{"compound": "GaP", "space_group": "#216", "system": "Ga knock-on, PKA coordinated by 4 P, 144-atom supercell, 0 K, recoil direction [-1 0.15 0.55], 46° from the direction to a bonded neighbor, impact parameter 1.1 Å with the P atom 4.4 Å ahead", "method": "r²SCAN molecular dynamics", "remark": "not checked against measurements; may depend on the cell's size, as an interstitial ended nearer an image of its vacancy; run without spin, though a magnetic state lies lower", "stored energy of the relaxed damage for a recoil energy of 27.1 eV [eV]": 7.47}
{"compound": "β-Si3N4(0001) with 6.0 NH2 and 6.0 NH per nm²", "system": "band of the antisymmetric Si-N stretch of NH bonded to two Si (one mode per cell) at the reacting site before the step Mo(CO)6 → Mo(CO)5* + CO, 1.5 nm² cell", "method": "rev-vdW-DF2", "mean bond length ⟨r⟩ of the stretching bonds [angstrom]": 1.718}
{"compound": "two-layer WSSe stack with atomic planes S, W, Se, Se, W, S from bottom to top, under interlayer sliding from AbA BcB into AbA CaC stacking", "system": "out-of-plane pressure of 8 GPa, stacking labeled bottom to top, anions in uppercase", "method": "DFT (LDA)", "remark": "the same calculation in r2SCAN+rVV10 missed its lab check", "domain wall width w_shear (FK model) [nm]": 2.03}
{"compound": "rutile GeO2", "space_group": "#136", "system": "substitutional Os impurity at the Ge site, spin-polarized, total moment 0 μB at charge state +2 and 1 μB at charge state +1", "method": "r²SCAN + one-dimensional multiphonon theory with HSE06 coupling", "remark": "other routes probably dominate; such values missed their lab check badly, and real capture can be far faster", "direct multiphonon hole capture cross-section at room temperature, charge state +1 [cm²]": 3.7e-24}
{"compound": "HfZrO4", "space_group": "#7", "system": "substitutional Al impurity at the Hf site next to a substitutional C impurity at the O site, polar orthorhombic phase, Hf and Zr in alternate (001) planes, charge 0, spin 1/2, on the O site with 2 Hf and 1 Zr at a mean 2.11 Å, about C1 symmetry, nucleus: Al with 3 O at 1.77 to 1.85 Å and 1 C at 1.93 Å, part of the defect, 1.93 Å from the atom with the most spin", "method": "PBEsol on HSE06 geometries", "quadrupole coupling constant C_Q(²⁷Al) [MHz]": -18.3, "Voronoi spin population of the atom [electrons]": 0.013}
{"compound": "CdS", "space_group": "F-43m", "system": "cleavage on the (111) plane, cut between atomic planes 2.54 Å apart, with Cd outermost on one side and S on the other", "method": "r²SCAN+rVV10 on r²SCAN geometries", "remark": "not checked against measurements; may depend on the slab's thickness", "Griffith work of fracture after relaxation in a 1×1 in-plane cell (both fracture surfaces together) [J/m²]": 2.52, "ideal work of separation W_sep to create two unrelaxed surfaces [J/m²]": 2.63}
{"compound": "the aqueous conversion of [TaO(C6H5O7)(OH)2]²⁻ (distorted octahedral, singlet, ligand bound by 1 alcohol O and 2 carboxyl O, protonated at carboxyl O) to [Ta(C6H4O7)(OH)3(H2O)]²⁻ (pentagonal bipyramidal, singlet, ligand bound by 1 alcohol O and 2 carboxyl O)", "system": "balanced by liquid water; ligand, in any protonation state: citrate", "method": "PBE0-D3(BJ)/SMD//B3LYP-D4 with no outer waters", "remark": "not checked against measurements", "change in standard Gibbs free energy at 25 °C [kJ/mol]": 35.0}
{"compound": "substitutional H at a site 2.1 Å below the Mo(110) surface", "system": "side-of-vacancy site for H, vacancy formation energy included", "method": "rev-vdW-DF2", "remark": "metastable, as the impurity lies lower away from the site", "signed vertical distance of H above the clean slab's top atoms [angstrom]": -3.06, "shift of H from its lattice site [angstrom]": 1.27, "distance from the hydrogen atom to its nearest molybdenum neighbor [angstrom]": 1.90, "net charge on hydrogen (Bader partitioning) [e]": -0.36, "maximum relaxation distance of any host atom [angstrom]": 0.12}
{"compound": "hydrolysis of the Si–O bond in the SiO2 cluster model SiF3-OSiH3 by H2O in aqueous solution", "system": "no further explicit waters, etchant at 1 mol/L, associative path", "method": "ωB97M-V/SMD//B3LYP-D4", "remark": "this method missed its lab check", "electronic energy of the product complex relative to the isolated reactants [kJ/mol]": -5.5}
{"compound": "reaction Ir(cod)(Cp)* + O* → Ir(cyclo[CCH2CH2CHCHCH2CH2CH])(Cp)* + OH* on Ir(211) precovered with 7.7 O per nm²", "system": "1.82 nm² cell, cod: 1,5-cyclooctadiene", "method": "rev-vdW-DF2", "r(C···H) of the scissile bond in the transition structure [angstrom]": 1.35, "H–O distance in the transition state, forming bond [angstrom]": 1.21, "TS imaginary mode frequency with a frozen slab (absolute value) [1/cm]": 1161, "q_ads(TS), net Bader charge [e]": 0.25, "zero-point energy contribution to the forward activation barrier [eV]": -0.15}
{"compound": "Al0.75Sc0.25N in the flat-layer P6_3/mmc-type hexagonal structure (planarity imposed), with Ca on 4.17% and Hf on 4.17% of cation sites", "system": "zero pressure, one Al32Sc12Hf2Ca2N48 SQS", "method": "HSE06 on r²SCAN+rVV10 geometries", "remark": "not checked against measurements", "energy relative to the wurtzite phase [meV per formula unit]": 94.2}
{"compound": "monoclinic HfO2(001) bearing 7.6 bridging OH per nm² (hydroxylated)", "system": "reaction O-H* + AlEt3 → O-AlEt2* + C2H6 (first ligand exchange), computational cell spanning 1.06 nm^2", "method": "rev-vdW-DF2//r²SCAN+rVV10", "remark": "not checked against measurements", "reactant adsorption energy (negative if bound) [eV]": -1.65, "reaction energy after byproduct desorption, relative to the separated reactants [eV]": -2.23, "E(separated products) − E(separated reactants) at the best site found [eV]": -3.18, "reaction energy ΔE from non-interacting reactants to adsorbed products, desorption not included [eV]": -2.45, "energy cost of releasing the product molecule from the surface into the gas phase [eV]": 0.22}
{"compound": "InGaZnO4", "system": "O knock-on, layered Ga/Zn-ordered structure (b < a < c), PKA bonded to 1 Ga and 3 In, 182-atom supercell at 0 K, recoil along [-0.05 1 0.05], 39° from aiming at a bonded neighbour, passing 0.5 Å from the O atom 3.3 Å ahead, one trajectory after a 15.7 eV recoil", "method": "r²SCAN molecular dynamics", "remark": "may be off, as a trajectory didn't conserve energy well; may depend on the k-points and the cell's size", "excess potential energy over the defect-free crystal at t = 2.45 fs [eV]": 0.55, "excess potential energy over the defect-free crystal at t = 4.09 fs [eV]": 1.80, "excess potential energy over the defect-free crystal at t = 5.75 fs [eV]": 3.55, "excess potential energy over the defect-free crystal at t = 8.38 fs [eV]": 6.05, "excess potential energy over the defect-free crystal at t = 12.39 fs [eV]": 6.11, "excess potential energy over the defect-free crystal at t = 19.08 fs [eV]": 7.11}
{"compound": "SiH3Cl* → SiH3* + Cl* on Co/Si-terminated CoSi(100) with 3.2 Me-amd per nm²", "system": "1.56 nm² cell, Me-amd: N,N'-dimethylacetamidinate", "method": "r²SCAN+rVV10//rev-vdW-DF2", "remark": "the same calculation in rev-vdW-DF2 missed its lab check on clean surfaces' barriers; the layer rearranges into a lower form than its reference; the layer has a lower arrangement that the search missed; the slab's lower magnetic state isn't used", "E_a,rev (from separately adsorbed products) [eV]": 1.55}
{"compound": "subsurface interstitial F under the Ru(10-10) surface", "system": "1.4 F atoms/nm², most stable site up to 2.15 Å deep", "method": "rev-vdW-DF2", "remark": "this method missed its lab check on pure metals; a host atom moved far off its site", "ΔE_abs = E(host + F) + ½ E(H2, gas) − E(host) − E(HF, gas) [eV]": 4.33, "energy relative to the F adatom [eV]": 5.02}
{"compound": "diamond-cubic Ge", "space_group": "#227", "system": "substitutional Co atom, at the measured lattice, charge -1, spin 1, about C3v symmetry, nucleus: Ge with 4 Ge at 2.45 to 2.46 Å, 6.14 Å from the atom with the most spin, mean of 3 alike", "method": "r²SCAN on HSE06 geometries", "remark": "sensitive to the k-mesh", "Voronoi spin population of the atom [electrons]": 0.003}
{"compound": "Cl/InP(110) with 1.4 Cl atoms nm⁻² adsorbed on the originally clean surface", "system": "in-plane supercell area: 1.47 nm2", "method": "r²SCAN+rVV10", "remark": "a rebuilt layer, which a real surface needn't reach", "⟨q_Bader⟩ before modification, lifted surface In bonded to 2 added Cl [e]": 0.87, "average Bader charge after modification on lifted surface In bonded to 2 added Cl [e]": 1.26, "initial mean length of the In–P back bonds that survive modification, for surface In that ends up lifted and bonded to 2 added Cl [angstrom]": 2.509, "mean intact In–P back-bond length after modification for a raised surface In atom bound to 2 added Cl [angstrom]": 2.590}
{"compound": "the reaction 3 Hf(N(CH3)2)3Cp(g) + 4 NH3(g) → Hf3N4(s) + 3 CpH(g) + 9/2 C2H4(g) + 9 HCN(g) + 18 H2(g)", "method": "r²SCAN+rVV10//rev-vdW-DF2", "remark": "this method missed its lab check, putting depositions too far uphill", "electronic energy of reaction [eV]": 24.03, "free energy change of the reaction at 200 °C, 1 bar of each gas [eV]": 1.46, "free energy change of the reaction at 300 °C, 1 bar of each gas [eV]": -2.24, "free energy change of the reaction at 400 °C, 1 bar of each gas [eV]": -5.96}
{"compound": "Si vacancy with added 3 H near the interface of nitrided SiO2 on 4H-SiC(11-20)", "system": "2.2 Å deep in the 4H-SiC, measured from interface 1", "method": "DFT-HSE06", "remark": "one site in one model; a nearby site is lower; a lower state of another sort isn't counted; not checked against measurements", "binding energy (positive if bound) relative to 3 separate atoms of interstitial H 6.8 Å into the 4H-SiC (Fermi level at the CBM of 4H-SiC) [eV]": 8.08}
{"compound": "Al", "space_group": "#225", "system": "randomly distributed substitutional Ta on Al sites, 12.0 defects per 100 lattice sites", "method": "r²SCAN on PBEsol geometries", "density of states at the Fermi level [states/(eV atom)]": 0.42}
{"compound": "P42/nmc tetragonal Hf0.5Zr0.5O2, Ba on 3.12% of cation sites, compensating O vacancies on 1.56% of O sites", "system": "lattice-matched to the polar phase's (111) plane under +1% biaxial strain, own minimum-energy orientation, cation disorder from a single Zr16Hf15BaO63 SQS", "method": "HSE06 on r²SCAN+rVV10 geometries", "remark": "not checked against measurements; the tetragonal cell is distorted, and is tetragonal only on average", "highest occupied state relative to that of the polar Pca2_1 film (anion alignment) [eV]": 0.02, "anion-aligned conduction band edge, with the polar Pca21 film's conduction band edge as zero [eV]": 0.02}
{"compound": "the reaction SiH3N(CH3)2* → N(CH3)2* + SiH3* on Si-terminated NbSi2(10-12) precovered with 16.3 F per nm²", "system": "1.53 nm² cell", "method": "harmonic transition-state theory on optB88-vdW//rev-vdW-DF2", "remark": "the same calculation in rev-vdW-DF2 missed its lab check on clean surfaces' barriers; the layer has a lower arrangement that the search missed; a structure isn't fully relaxed; the surface itself rearranges; the layer rearranges into a higher form than its reference, and a lower one may exist; may include a further rebuilding of the surface; the barrier may be too low, as DFT didn't follow the whole path; may be too fast, as any rise to the separated fragments isn't counted", "log10 of the reactive uptake coefficient at 300 °C, excluding site blocking by the layer": -18.8}
{"compound": "cyclo[CCCHCHCHCH](ads) on Mo5Si3(110), Si-terminated", "method": "rev-vdW-DF2", "shortest C-Si distance (adsorbate C, surface Si) [angstrom]": 1.88, "shortest C-Mo distance (adsorbate C, surface Mo) [angstrom]": 2.68, "length of the longest C-C bond within the adsorbed species [angstrom]": 1.43}
{"compound": "w-AlN", "system": "substitutional Ga impurity at the Al site next to a substitutional Li impurity at the Al site, charge -1, spin 1/2, about Cs symmetry, nucleus: Ga with 4 N at 1.92 to 1.97 Å, part of the defect, 1.93 Å from the atom with the most spin", "method": "DD-PBE0 on HSE06 geometries", "⁶⁹Ga quadrupole coupling constant [MHz]": 17.7, "Voronoi spin population of the atom [electrons]": -0.006}